At the DFT-HSE06 level, Pt2PdSi (Fmmm) (remark: doubtful: it includes the strain energy of another functional's geometry) shows a formation energy of -0.7 eV/atom.
At the PET-OMAD-S (machine-learned potential) level, NaHSe (P21/m) shows a formation energy of -0.6 eV/atom. When NaHSe (II, R-3m) is measured, the formation enthalpy is -0.402 eV/atom.
According to TM, rocksalt indium phosphide (Fm-3m) has a formation energy of 0.0 eV/atom. In experiments on InP (F-43m), the formation enthalpy is -88.7 kJ/mol, or -0.46 eV/atom (298 K).
At the PBEsol+D3 level, Al2NP (Pmn21) shows a formation energy of -0.9 eV/atom.
According to r2SCAN+rVV10, CdSn3O4 (Pmm2) has a formation energy of -1.3 eV/atom.
At the HSE06+D3(BJ) level, Ti2Pt2S6TeSe (Cm) shows a formation energy of -1.0 eV/atom.
According to DFT-r2SCAN, AuGeTe4 (C2/m) has a formation energy of 0.0 eV/atom.
At the DFT-HSE06 level, BeZn3SSe3 (P3m1) (remark: doubtful: it includes the strain energy of another functional's geometry) shows a formation energy of -0.9 eV/atom.
According to DFT-r2SCAN, ZrMo2VSi4 (Pmm2) has a formation energy of -0.2 eV/atom.
According to MACE-MPA-0 (machine-learned potential), Ti3Fe (Immm) has a formation energy of -0.2 eV/atom.
According to DFT-HSE06, molybdenum(III) oxide (Mo2O3) (R-3c) has a formation energy of -1.7 eV/atom.
According to DFT-HSE06, K2InBiI4Br2 (P1) has a formation energy of -1.1 eV/atom.
According to PET-OMAD-S (machine-learned potential), CuAlSeTe (I212121) has a formation energy of -0.4 eV/atom.
According to DFT (LDA), Ba2Zn2PSbF2 (P4mm) has a formation energy of -1.9 eV/atom.
At the DFT-PBEsol level, Ti3AlC2N2 (P3m1) shows a formation energy of -1.0 eV/atom.
At the DFT-r2SCAN level, Zr2TaN3 (Immm) shows a formation energy of -1.6 eV/atom.